First-principles data

We ran DFT-LDA on CuWNi2 [#123] and found that its formation energy is -0.02 eV/atom. We ran HSE06+D3 on B2Cl3I3 [#6] (at 1.5 GPa) and found that its longest distance from Cl to its first shell of neighbours is 1.731 Å and its change in volume is -19.89 %. We ran SOGGA on RhBa2 [#164] (on the lattice of Ba2Au) (remark: without LO-TO splitting) and found that its highest zone-center phonon is 93 cm-1. We ran DFT-LDA on ZnRb2SiTe4 [#121] and found that its theoretical smallest direct gap is 1.193 eV. When MnSi4 [#139] is calculated with AM05, the magnetic moment is 0.02 μB/atom. When SnCuRuTi [#119] is calculated with PET-OMAD-S (machine-learned potential), the lowest optical phonon at the zone centre (negative if imaginary) is 117.0 cm⁻¹. We ran GGA-PBEsol on CaSrNH [#160] and found that its bulk modulus is 49 GPa. When B2 PdCa is calculated with GGA-PBEsol, the volume is 20.9 Å³/atom. When MgHfN2 [R-3m] (at 7.5 GPa) is calculated with SevenNet-l3i5 (machine-learned potential), the volume is 11.0 Å³/atom. We ran GGA-PBEsol on SrCaRh4Sn4 [Cmmm] and found that its volume is 21.7 Å³/atom. We ran GGA-PBEsol on iron palladium [#70] and found that its volume is 13.2 Å³/atom. We ran HSE06 hybrid DFT on CuLiV4C2 [#187] (on the lattice of V4AuCuC2) and found that its theoretical band gap is 0.00 eV.